DFT results

Crystal; Space group; Case; Functional; Remark; Result
Zr7P4; C2/m; (010) surface, ending in Zr7P4 over Zr7P4; DFT (r2SCAN); -; tensile surface stress averaged over directions 2.6 N/m
Hf2Al3; Fdd2; (111) surface, ending in HfAl over Hf; DFT (r2SCAN); -; work function 4.11 eV
barium aluminum arsenide Ba3Al3As5; R-3c; substitutional Mg impurity at the Al site, 18e site at (0.27, 0, 0.25), most favorable growth conditions for the defect; r²SCAN+rVV10 with HSE06 band edges; -; "formation energy with Fermi level at valence band top (charge +1) 0.84 eV; formation energy with Fermi level at valence band top (charge 0) 0.79 eV; formation energy with Fermi level at valence band top (charge -1) 0.92 eV"
β-Mo2NdRbO8; -; substitutional F impurity at the O site, crystallographic site 8d, x/a = 0.23, y/b = 0.41, z/c = 0.68; r²SCAN with HSE06 band edges; 4f levels left out; "transition level above valence band (+1/0) 3.89 eV; transition level below conduction band (+1/0) 1.25 eV; transition level above valence band (0/-1) 5.03 eV; transition level below conduction band (0/-1) 0.10 eV"
GaSr2SiP; P21/m; H interstitial; r²SCAN+rVV10 with HSE06 band edges; -; "transition level above valence band (+1/-1) 0.30 eV; transition level below conduction band (+1/-1) 0.14 eV"
3C-silicon carbide; F-43m; Si vacancy adjacent to a substitutional Al impurity at the Si site; hybrid DFT (HSE06); "Al_Si–v_Si(+1) can rearrange into a lower defect; Al_Si–v_Si can rearrange into a lower defect; Al_Si(0) may not be converged; v_Si(+1) can rearrange into a lower defect; v_Si can rearrange into a lower defect"; binding energy (positive if they attract) (Fermi level at the valence band's top) 0.34 eV
ordered Hf0.5Zr0.5O2; P-4m2; substitutional Al impurity at the Zr site, growth conditions most conducive to defect formation; r²SCAN with HSE06 band edges; -; "formation energy with Fermi level at valence band top (charge +1) 0.73 eV; formation energy with Fermi level at valence band top (charge 0) 2.49 eV; formation energy with Fermi level at valence band top (charge -1) 3.37 eV"
ScYO2Se; P21/m; substitutional N impurity at the Se site; r²SCAN with HSE06 band edges; further charges may be stable; emission width at 300 K (electron capture at charge 0) 0.51 eV